First-principles data

At the r2SCAN+rVV10 level, Ruddlesden–Popper Cs2SnI2Cl2 shows a principal EFG component V_zz at the Cs site of 0.57 ×10²¹ V/m², a quadrupole asymmetry parameter for cesium of 0.00, a Cs NQCC (absolute value) of 0.047 MHz, a highest-frequency Cs NQR line of 0.010 MHz, a principal EFG component V_zz at the Sn site of -5.96 ×10²¹ V/m² and a quadrupole asymmetry parameter for tin of 0.00.
According to r2SCAN+U+rVV10, HgCoF2 [R-3m, #166] (remark: elastically unstable) has a ρ_calc of 7.08 g cm⁻³.
According to r2SCAN+rVV10, RbCu2ICl2 [P21/m, #11] has a Cu NQCC (absolute value) of 14.1 MHz, a highest-frequency Cu NQR line of 7.38 MHz, a principal EFG component V_zz at the I site of 31.6 ×10²¹ V/m², a quadrupole asymmetry parameter for iodine of 0.27, an I NQCC (absolute value) of 526 MHz and a highest-frequency I NQR line of 156 MHz.
At the r²SCAN level, SrBi2O4 [I41, #80] shows a hydrostatic pressure coefficient of the energy gap of -30.7 meV/GPa, a computed band-gap deformation potential dE_g/d ln V of 1.56 eV, a computed direct band gap deformation potential ∂E_g,dir/∂ln V of 1.40 eV and a bulk modulus under hydrostatic loading of 50.7 GPa.